First-principles data

formula; system; method; d_Ta-H [Å]; lower end of the Ta–Ta bond-length range [Å]; longest Ta–Ta bond length [Å]; smallest r(Ta–C) to the adsorbed species [Å]; largest Ta(surface)–C(adsorbate) bond distance [Å]
bare Ta(110); "surface Ta atom (bonded to H and 10 Ta, and to 2 C of the adsorbate; 0.1 Å above the adsorbate-free surface's top heavy atom) beside intact adsorbed acetylacetone (enol), coverage 0.81 per nm²"; r2SCAN+rVV10; 2.22; 2.82; 3.51; 2.23; 2.55